Within r2SCAN+rVV10, cubic BaSnO₃(110) on a SiO₂(100) (I4̄2d) substrate is found to have a shortest nearest-neighbor distance across the interface of 1.61 Å.

Within r2SCAN+rVV10, rutile-type IrO₂(110) on a tetragonal ThOS(001) substrate is found to have a shortest nearest-neighbor distance across the interface of 2.35 Å and an interface dipole Δ of 0.21 eV.

P21/c Co2Al9(001) on Fd-3m ZnRh2O4(100) was studied in r2SCAN+rVV10, where its shortest nearest-neighbor distance across the interface equals 1.82 Å and its interface dipole Δ equals -0.62 eV.

tetragonal YB₄(100) on a cubic CuBr(111)A substrate was studied in r2SCAN+rVV10, where its shortest nearest-neighbor distance across the interface equals 1.96 Å and its interface dipole Δ equals -2.59 eV.

Within r2SCAN+rVV10, cubic ScB₁₂(110) on a zinc-blende BN(110) substrate is found to have a shortest nearest-neighbor distance across the interface of 1.60 Å and an interface dipole Δ of 0.99 eV.

pyrochlore Bi₂Ir₂O₇(100) on a SiO₂(100) (I4̄2d) substrate was studied in r2SCAN+rVV10, where its shortest nearest-neighbor distance across the interface equals 1.59 Å and its interface dipole Δ equals -1.23 eV.

Within r2SCAN+rVV10, hexagonal Cr₂AlC(0001) on a tetragonal BiOF(001) substrate is found to have a shortest nearest-neighbor distance across the interface of 1.74 Å and an interface dipole Δ of 0.96 eV.

Within r2SCAN+rVV10, hexagonal BaAg₅(0001) on a trigonal SnS₂(0001) substrate is found to have a shortest nearest-neighbor distance across the interface of 2.52 Å and an interface dipole Δ of -3.10 eV.

cubic TiN(100) on a rhombohedral RbLuSe₂(101̄4) substrate was studied in r2SCAN+rVV10, where its shortest nearest-neighbor distance across the interface equals 2.35 Å and its interface dipole Δ equals 0.00 eV.

Pm-3m ThRh3(110) on Fd-3m C(110) was studied in r2SCAN+rVV10, where its shortest nearest-neighbor distance across the interface equals 2.06 Å.

Within r2SCAN+rVV10, body-centered cubic Nb(100) on an orthorhombic ScAlN₂(010) [wurtzite (10-10)] substrate is found to have a shortest nearest-neighbor distance across the interface of 2.08 Å and an interface dipole Δ of 1.67 eV.

Within r2SCAN+rVV10, fcc Co(110) on a β-SiB₃(010) substrate is found to have a shortest nearest-neighbor distance across the interface of 2.08 Å and an interface dipole Δ of 0.16 eV.

Within r2SCAN+rVV10, Pnma NiSi(001) on P42/mnm MgF2(100) is found to have a shortest nearest-neighbor distance across the interface of 1.71 Å and an interface dipole Δ of 0.30 eV.

Within r2SCAN+rVV10, hexagonal Ta₂GaC(0001) on a triclinic HfZrO₄(001) [baddeleyite (001)] substrate is found to have a shortest nearest-neighbor distance across the interface of 1.98 Å and an interface dipole Δ of 1.07 eV.

Within r2SCAN+rVV10, Pm-3m LaPb3(100) on Fm-3m MnS(100) is found to have a shortest nearest-neighbor distance across the interface of 2.99 Å and an interface dipole Δ of -0.29 eV.

C49 ZrSi₂(021) on an orthorhombic RuSb₂(010) substrate was studied in r2SCAN+rVV10, where its shortest nearest-neighbor distance across the interface equals 2.35 Å and its interface dipole Δ equals 0.22 eV.

Within r2SCAN+rVV10, cubic AuZn(110) on an orthorhombic Ge₂ON₂(110) substrate is found to have a shortest nearest-neighbor distance across the interface of 1.95 Å and an interface dipole Δ of -0.20 eV.

Within r2SCAN+rVV10, cubic LaSb(100) on a zinc-blende BN(110) substrate is found to have a shortest nearest-neighbor distance across the interface of 2.53 Å and an interface dipole Δ of -0.55 eV.

cubic YZn(111) on a rhombohedral ZnTiO₃(0001) substrate was studied in r2SCAN+rVV10, where its shortest nearest-neighbor distance across the interface equals 2.32 Å and its interface dipole Δ equals -0.63 eV.

Within r2SCAN+rVV10, Im-3m Mo(110) on Pm-3m KMgH3(110) is found to have a shortest nearest-neighbor distance across the interface of 1.90 Å and an interface dipole Δ of 2.07 eV.

Within r2SCAN+rVV10, C2/c Cu6Sn5(001) on F-43m AlP(100) is found to have a shortest nearest-neighbor distance across the interface of 2.25 Å and an interface dipole Δ of -0.31 eV.

body-centered cubic Li(110) on a rhombohedral B₆P(101̄1) substrate was studied in r2SCAN+rVV10, where its shortest nearest-neighbor distance across the interface equals 2.06 Å and its interface dipole Δ equals -1.46 eV.

Pm-3n Mo3Si(110) on Ia-3 Lu2O3(110) was studied in r2SCAN+rVV10, where its shortest nearest-neighbor distance across the interface equals 1.99 Å and its interface dipole Δ equals 1.91 eV.

orthorhombic FeAl₃Si₂(001) on a hexagonal InN(112̄0) substrate was studied in r2SCAN+rVV10, where its shortest nearest-neighbor distance across the interface equals 1.83 Å and its interface dipole Δ equals 0.14 eV.